* cubic H6RuSr2 (Fm-3m): r2SCAN magnetic moment 0.00 μB/atom